Computed values

Within r2SCAN+rVV10, GaBS₂ (P6₃mc) is found to have an E_f of -0.4 eV per atom. Within r²SCAN, Ti₂Cu₂O (P3̄m1) is found to have a V/N of 12 Å³/atom. the (001) Pb₃Er₈Bi₅Te₂₄ surface (Cm) was studied in RPBE, where its CO adsorption energy using the revised PBE functional of Hammer, Hansen and Nørskov equals -0.01 eV, its COOH adsorption energy using the revised PBE functional of Hammer, Hansen and Nørskov equals 0.11 eV and its E_ads(CO) − E_ads(COOH) (RPBE) equals -0.12 eV. Zn₂Sn₃Ta₂O₁₃ (P1̄) was studied in r²SCAN, where its theoretical band gap equals 2.0 eV. TcAl₂ (I4/mmm) was studied in r²SCAN, where its highest magnetic moment on any atom equals 0.51 μB, its J_s equals 0.22 T, its absolute spin polarisation at the Fermi level equals 50 % and its energetic preference for ferromagnetism over the lowest-lying alternative ordering equals 4 meV per magnetic atom. Within r2SCAN+rVV10, Nb2TeSe3I4 (Cm) is found to have an E_f of -0.6 eV per atom. Bi₂MgTe₄ (C2/m) was studied in r2SCAN+rVV10, where its bulk modulus K equals 30 GPa. Nb₆RhGa (Pm3̄) was studied in r²SCAN, where its total magnetic moment per atom equals 0.0 Bohr magnetons per atom. Mo₇Se₂₀ (P3) was studied in r2SCAN+rVV10, where its D_calc equals 5.43 g/cm^3, its signed distance to the hull of all other phases (positive above) equals 43 meV/atom and its cohesion energy equals 4.08 eV per atom. YPS₄ (I4₁/acd) was studied in derived from HSE06, and from the study of self-trapping (r2SCAN+rVV10, with the carrier's self-interaction removed), with any spin-orbit correction, where its theoretical band gap (including any spin-orbit correction) minus the self-trapped hole level depth equals 2.31 eV. Ba₂Cu₂HfS₅ (C2/m) was studied in r²SCAN, where its bulk modulus K equals 60 GPa. Hᵢ in CdSnAsP (I2₁2₁2₁) was studied in r2SCAN+rVV10 (remark: may include the filling of a band), where its single-atom hydrogen binding energy in the host equals -1.21 eV. Within r²SCAN, Ca₂Mg₂As₂Se (R3̄m) is found to have a G of 38 GPa and a Young's modulus of 93 GPa. Within r²SCAN, the (101) La₂Zn₂O₂Te₂Se surface (I4̄m2) is found to have a γ_surf of 0.6 J m-2. Na₂₀CoMo₉O₄₀ (I4̄) was studied in r2SCAN+U, where its G equals 33 GPa and its Young's modulus equals 84 GPa. Within HSE06, monoclinic V₂O₃ is found to have a total magnetic moment per atom of 0.0 Bohr magnetons per atom. K₃B₆O₁₀Br (R3m) was studied in r²SCAN, where its hole self-trapping energy equals 0.72 eV and its hole polaron level depth (ε_pol − E_VBM) equals 1.51 eV. Sc3Bi2Se (Fddd) was studied in r²SCAN, where its E_f equals -1.1 eV per atom. Within LDA, MoC (I4₁md) is found to have an E_f of -0.2 eV per atom. Experimentally, MoC (phase not stated) has a formation enthalpy of -28.5 kJ/mol (298.15 K). V_Pr (q = 0) in Pr₂Br₅ (P2₁/m) (praseodymium chemical potential at its upper limit) was studied in r2SCAN+rVV10, where its defect formation enthalpy ΔH_f equals 2.4 eV. the (107) Ni₂Pd₄Pt₃ surface (I4/mmm) was studied in r²SCAN, where its γ_surf equals 1.8 J m-2. Ta₃Se (P4/nmm) was studied in r2SCAN+rVV10, where its bulk modulus K equals 95 GPa. Within r2SCAN with independent particles and HSE06's gap, where absorption reaches 1 per μm, Tl₂TiO₅ (Pnma) (gap: HSE06, wavelength: 589, thickness: 500) (remark: 0.37 eV above the gap) is found to have an E(α = 1 μm⁻¹) of 2.29 eV. ZrTeO₅ (C2/c) was studied in r²SCAN, where its V/N equals 13 Å³/atom.